Task: estimate the RPBE + harmonic transition-state theory on rescaled r2SCAN geometries and vibrations result for an additional C atom in a-Ti47N33O20 (avg. over cells, w/o tunneling) (remark: not checked against measurements; a site's energy may be too low, if the glass itself settled; a most stable site has a host atom moved to another place, and a lower one may have been missed; an unconverged hop may be higher; the chain of hops may not join up in DFT; for H in metallic glasses such barriers are mostly above the measured ones; a learned potential made the glass; may be off by several orders of magnitude).
Answer: log10 diff. coeff. (m²/s) at 25 °C -76.1, log10 diff. coeff. (m²/s) at 100 °C -62.1 and log10 diff. coeff. (m²/s) at 400 °C -37.4

Task: estimate the r2SCAN result for zinc blende GaN doped with 25% Cr on the cation sites (zero stress, one Ga36Cr12N48 special quasirandom structure (SQS)) (remark: not checked against measurements).
Answer: a 4.503 Å

Task: estimate the HSE06 result for O-site F in amorphous Ga-Zn mixed oxide ([Ga]:[Zn] = 1:2) (mean of the values at the individual sites) (remark: a learned potential made the glass; not checked against measurements).
Answer: Fermi level, counted upwards from the conduction band minimum, at which the ion takes two electrons and parts into a neutral O vacancy and a distant ion (charge +1) 0.22 eV

Task: estimate the r2SCAN molecular dynamics result for the recoil ejection of Cl from the surface of Si(110) with an on-top H monolayer (one per top Si) plus an additional 1.6 HCl per nm² (kick along the outward normal to the Cl atom, which has 1 Cl-Si bond to the surface and is outermost, 1.25 nm² cell at 0 K, one trajectory after a recoil of 4.276 eV, the departing fragment being the kicked atoms with any ligands that hung on them, less any that have broken away).
Answer: retarding force on the leaving fragment at 221.21 fs -2.06 eV/Å

Q: What does r2SCAN + T-matrix and Boltzmann transport give for Sc on In's site in bixbyite In2O3 [Ia-3] (C2-symmetric In site, charge +2, no free-carrier scattering, 1e20 defects/cm³, 300 K, relaxation-time approximation) (remark: this method missed its lab check on dopants that give free carriers; the defect's scattering is probably a little low)?
A: The phonon frequency at 50% cumulative lattice thermal conductivity is 1.4 THz and the phonon mean free path at 50% cumulative thermal conductivity is 130 nm.

Task: estimate the B2GP-PLYP-D3(BJ)//ωB97X-D3(BJ) result for the gas-phase dissociative electron attachment e⁻ + AlMe3(PH3) → AlMe2(PH3)⁻ (as loosely held pieces) + CH3 (remark: not checked against measurements).
Answer: thermodynamic threshold (T = 0 K) 2.98 eV

Task: estimate the HSE06 on r2SCAN geometries result for an O atom (bonded to 3 In at 2.04 to 2.09 Å) in amorphous indium-zinc oxide (5:1 In:Zn) (sample 5, generated by quenching, no defect introduced) (remark: such values missed their lab check; a learned potential made the glass).
Answer: oxygen-17 quadrupolar coupling C_Q 5.45 MHz

Q: What does r2SCAN+rVV10 give for the band of the antisymmetric Si-O stretch of O bonded to two Si (one mode per cell) at the reacting site after the step O-H* + SiH3(NiPr2) → O-SiH3* + HNiPr2 on amorphous SiO2 with 4.1 OH per nm² (1.5 nm² cell) (remark: not checked against measurements; one small patch, and a learned potential made the glass; the product may have lower forms)?
A: The out-of-plane IR intensity per cell is 120 km/mol.

Q: What does TASK give for O vacancy in the vicinity of the a-SiO2/a-ZrO2 interface (at a depth of 1.4 Å in amorphous SiO2 from interface 2, with 2 Si and 1 Zr nearest neighbors) (remark: one site in one model; not converged with the cell's size; the same calculation in HSE06 missed its lab check)?
A: The Fermi level above the amorphous ZrO2 VBM at which charge states 0 and -1 have equal formation energy is 4.58 eV.

Task: estimate the HSE06 ΔSCF on r2SCAN+rVV10 geometries result for a Hf atom (in C8H24HfN4; bonded to 4 N, and to Cl of the surface) of reacted Hf(NMe2)4 (turned into C8H24ClHfN4 (with Cl from the slab, on Ge)) on dimerized Ge(100) (2×1) with a monolayer of Cl, one on each dimer atom (at a coverage of 0.78/nm²) (remark: its lab check passed, but had no case like this; its calibration, in a metal, may not carry over; other products may be lower; less sure for a transition metal in a compound).
Answer: Hf 4f7/2 core-level binding energy (CLBE, from the surface's pre-adsorption vacuum level, aligned to one measured peak) 20.64 eV

Q: What does optB88-vdW//rev-vdW-DF2 give for the Hf(NH)F* + H* → Hf(NH)* + HF* step on the (100) surface of HfN with mixed Hf/N termination (remark: the same calculation in rev-vdW-DF2 missed its lab check; freeing the products takes more than this barrier; the path's real top is probably higher; a lower minimum lies just before the saddle; only an estimate, as no saddle converged; a reactant or product has no intact minimum)?
A: The activation barrier from reactants adsorbed at infinite separation is 3.12 eV.

Q: What does ωB97M-V//ωB97X-D3(BJ) give for gaseous PMe2(SiMe3) (name: dimethyl(trimethylsilyl)phosphine)?
A: The E(cation//cation) − E(cation//neutral) is -0.72 eV.

Task: estimate the r2SCAN+rVV10 result for the tetragonal (P42/nmc) phase of HfO2 doped with Nd on 6.25% of cation sites, with 1.56% of the O sites vacant for charge compensation (film constrained in plane to the (111) net of the polar phase, biaxially strained by -2%, own lowest-energy orientation, alloy modeled by one Hf30Nd2O63 SQS) (remark: not checked against measurements; the tetragonal cell is distorted, and is tetragonal only on average).
Answer: shortest edge length of the pseudo-cubic unit cell 5.072 Å, length of the middle pseudocubic axis 5.094 Å and longest edge of the pseudocubic cell 5.145 Å

Q: What does optB86b-vdW on r2SCAN geometries give for Y_Ta in Ta5N6 [P6_3/mcm] (lowest-energy inequivalent site) (remark: not checked against measurements)?
A: The dissolution energy of Y with elemental bulk Y and Ta as reference states is -1.26 eV.

Q: What does r2SCAN-D4/SMD//B3LYP-D4 give for the aqueous cleavage of the Ti-O bond of Ti(OH)3-OTi(OH)3 (a cluster model of TiO2) by F⁻ (no further explicit waters, etchant at 1 mol/L, a path on which the metal first binds the new group) (remark: this method missed its lab check; the metal has fewer neighbors than in many solids, so may react far more easily than its film; the metal may hold too few waters; with so few waters the barrier may be far off; ωB97M-V's barriers on metals are below measured ones; forms with a further bridge, which can be much lower, were left out)?
A: The ΔG‡ at 25 °C (maximum rise in G from the reactants or any prior minimum) is 46.5 kJ mol⁻¹ and the log10 of the Eyring rate constant per bond (s⁻¹) at 25 °C and 1 M etchant is 4.6.

Q: What does r2SCAN+rVV10 give for HfO2 (polar orthorhombic, No. 29) doped with Ba and Mo on 3.12% and 3.12% of the cation sites respectively (stress-free, one Hf30BaMoO64 SQS, homogeneous ferroelectric reversal, oxygen shifting across the cation planes via the Pbcm phase) (remark: not checked against measurements)?
A: The energy barrier for polarization reversal is 147.0 meV per formula unit, the energy of the polarization-reversed state with respect to the starting state, for a fixed dopant arrangement is 1.8 meV per formula unit and the Psp (half the switching charge along c) is 68.0 μC cm⁻².